First-principles data

Formula, Case, Method, Remark, Result
bare Cu(111) surface, "reaction Hf(NMe2)4 → C8H23HfN4* + H* (by C-H scission; Hf(NMe2)4 = tetrakis(dimethylamido)hafnium) at a full inhibitor layer of 1,3-diisopropylimidazol-2-ylidene (bound by IiPr → IiPr*; 1.3 per nm²), simulation cell cross-section 1.48 nm²", r2SCAN+rVV10, not checked against measurements, TS energy relative to separated reactants 0.47 eV; barrier height measured from the adsorbed state 1.39 eV; ΔE_r for forming the adsorbed products from the non-interacting reactants 0.15 eV
a-SiO2 (4.1 OH/nm²), "reaction O-H* + Co(iPr-amd)2 → O-Co(iPr-amd)* + HiPr-amd (Co(iPr-amd)2 = bis(N,N'-diisopropylacetamidinato)cobalt) at a full inhibitor layer of (dimethylamino)trimethylsilane (bound by SiMe3(NMe2) + H* → SiC3H9* + C2H7N; 2.8 per nm²), less one molecule per cell,, at a gas pressure of 10 Pa, in a 1.45 nm² simulation cell", transition-state theory on optB88-vdW//r2SCAN+rVV10, not checked against measurements; one patch of a glass that a learned potential made; the slab has a lower form; with estimated vibrations, "E_a(from adsorbed state, 250 °C) in the Arrhenius rate law 0.37 eV; log10[k(250 °C)/s⁻¹] for the adsorbed precursor state reacting 7.4; log10(k_rev/s⁻¹) at 250 °C 6.3; −k_B d ln k_des/d(1/T) of the gaseous product at 250 °C 1.29 eV; log10(k_des/s⁻¹) of the gaseous product at 250 °C 6.8; lg of the reactive collision probability at the surface at 250 °C -2.1"
a-HfO2 (6.7 OH/nm²), "reaction C3H7O* + H2O → iPrOH + OH* at a full inhibitor layer of isopropanol (bound by iPrOH + OH* → C3H7O* + H2O; 5.0 per nm²), at a gas pressure of 10 Pa, in a 1.19 nm² simulation cell", transition-state theory on optB88-vdW//r2SCAN+rVV10, r2SCAN+rVV10 missed its lab check on layers' densities and losses; an unconfirmed saddle; one patch of a glass that a learned potential made; other bonds change too; the loss may only thin the layer; the product isn't quite the equation's; the top comes before the co-reactant splits; with estimated vibrations, "log10(net TOF / s⁻¹) at 150 °C, without competing reactions 1.3; log10(net TOF / s⁻¹) at 250 °C, without competing reactions 1.7; log10(net TOF / s⁻¹) at 350 °C, without competing reactions 2.0; log10(net TOF / s⁻¹) at 450 °C, without competing reactions 2.2"
"Si0.5Ge0.5(100) terminated with OH on the Si atom and H on the Ge atom of every dimer, on alternate sides of the row", "reaction MoF6 → MoF6* (in which the surface's Si-Ge bond parts), at a gas pressure of 10 Pa, in a 1.22 nm² simulation cell", transition-state theory on HSE06-D3(BJ)//r2SCAN+rVV10, r2SCAN+rVV10 missed its lab check on sticking probabilities; a spin crossing wasn't calculated; an electron probably moves on adsorption; its electronic state is in doubt; one random arrangement of the alloy; the path was followed in a higher electronic state; with estimated vibrations, "E_a(from adsorbed state, 250 °C) in the Arrhenius rate law 0.40 eV; log10[k(250 °C)/s⁻¹] for the adsorbed precursor state reacting 8.4"
bare TiN(100) surface, "Mo(CO)6 adsorbed on a full inhibitor layer of HCOOH (bound by HCOOH → CHO2* + ½ H2; 5.6 per nm²), less one molecule per cell,, simulation cell cross-section 1.78 nm²", transition-state theory on optB88-vdW//r2SCAN+rVV10, not checked against measurements; its electronic state is in doubt; with estimated vibrations, "activation energy for molecular desorption from the Arrhenius equation at 250 °C 0.98 eV; log10[k_des,mol (s⁻¹)] at 150 °C 7.2; log10[k_des,mol (s⁻¹)] at 250 °C 9.4; log10[k_des,mol (s⁻¹)] at 350 °C 10.9"
bare Ru(0001) surface, "reaction [C4H9S]* + AlH3(NMe3) → H* + [C4H9S]AlH2(NMe3)* (AlH3(NMe3) = trihydrido(trimethylamine)aluminium) at a full inhibitor layer of butanethiol (bound by BuSH → C4H9S* + ½ H2; 5.7 per nm²), less one molecule per cell,, at a gas pressure of 10 Pa, in a 1.57 nm² simulation cell", transition-state theory on rev-vdW-DF2//r2SCAN+rVV10, not checked against measurements; a higher saddle may lie on the way; an upper limit; with estimated vibrations, lg of the reactive collision probability at the surface at 250 °C 0.0
bare W(110) surface, "reaction C4H10N* + H2O → BuNH2 + OH* at a full inhibitor layer of butylamine (bound by BuNH2 → C4H10N* + ½ H2; 6.1 per nm²), simulation cell cross-section 1.48 nm²", r2SCAN+rVV10, this method missed its lab check on layers' densities and losses, barrier height measured from the adsorbed state 0.59 eV; TS energy relative to separated reactants 0.48 eV; energy of the separated products relative to the separated reactants 0.20 eV
rutile SnO2(110) terminated by 4.7 terminal and 4.7 bridging OH groups per nm², "tricarbonyl(trimethylenemethane)ruthenium adsorbed, at a gas pressure of 10 Pa, in a 1.29 nm² simulation cell", transition-state theory on rev-vdW-DF2//r2SCAN+rVV10, not checked against measurements; sensitive to the slab's thickness, "log10(θ) at adsorption-desorption equilibrium for the intact molecule, 250 °C, reactions ignored -9.6"
"amorphous Al2O3 with 7.2 OH per nm², carrying the product of O-H* + MoCp2H2 → O-MoH2(C5H5)* + CpH", "reaction MoH2(C5H5)* + H2 → MoH3(C5H5)* + H* (with that H on an atom that held the fragment), 1.11 nm² cell, gas at 10 Pa", transition-state theory on rev-vdW-DF2//r2SCAN+rVV10, "not checked against measurements; one patch of a glass that a learned potential made; the product can fall back, so it assumes a further step that takes 1 s; the slab has a lower form", "log10(net TOF / s⁻¹) at 150 °C, without competing reactions -19.1; log10(net TOF / s⁻¹) at 250 °C, without competing reactions -17.5; log10(net TOF / s⁻¹) at 350 °C, without competing reactions -16.4; log10(net TOF / s⁻¹) at 450 °C, without competing reactions -15.6"
wurtzite CoO(0001) with 5.7 bridging OH per nm² (a model of cobalt's native oxide), "reaction O-H* + RuCpEt(CO)2 → O-RuEt(CO)2* + CpH (RuCpEt(CO)2 = dicarbonyl(cyclopentadienyl)(ethyl)ruthenium), 1.40 nm² cell, gas at 10 Pa", transition-state theory on optB88-vdW//r2SCAN+rVV10, r2SCAN+rVV10 missed its lab check on sticking probabilities; this method nearly closes the oxide's gap, "E_a(from adsorbed state, 250 °C) in the Arrhenius rate law 0.96 eV; log10[k(250 °C)/s⁻¹] for the adsorbed precursor state reacting 2.7; log10(k_rev/s⁻¹) at 250 °C 6.4; lg of the reactive collision probability at the surface at 250 °C -8.3"
"amorphous MoO3 with 4.1 OH per nm² (a model of molybdenum's native oxide), carrying the product of MoOCl4 → MoOCl3* + Cl*", "reaction MoOCl3* + H2 → MoHCl3(OH)*, 1.46 nm² cell, gas at 10 Pa", transition-state theory on ωB97M-V//r2SCAN+rVV10, "not checked against measurements; one patch of a glass that a learned potential made; the precursor's own reaction is doubtful; the product can fall back, so it assumes a further step that takes 1 s; with estimated vibrations", "log10(net TOF / s⁻¹) at 150 °C, without competing reactions -26.0; log10(net TOF / s⁻¹) at 250 °C, without competing reactions -21.6; log10(net TOF / s⁻¹) at 350 °C, without competing reactions -20.0; log10(net TOF / s⁻¹) at 450 °C, without competing reactions -18.9"
bare Mo(110) surface, "reaction AlCl3 → AlCl* + Cl* + Cl*, simulation cell cross-section 1.12 nm²", RPBE//r2SCAN+rVV10, not checked against measurements, ΔE_r for forming the adsorbed products from the non-interacting reactants -2.30 eV